Within r²SCAN, a (001)-oriented double perovskite Sr2ScNbO6 surface (P21/c) (terminated by Sr2O2 over 2 O, from the bulk band edges) is found to have an ionization energy of 4.31 eV.

a (10-11)-oriented alpha-B6O surface (terminated by O over 2 B, from the bulk band edges) was studied in HSE, where its ionization energy equals 6.65 eV.